DFT results

FeNiGe2 (Pmc21) (-1.5% biaxial strain in the (001) plane) was studied in PET-OMat-S (machine-learned potential), where its volume equals 13.2 A^3/atom.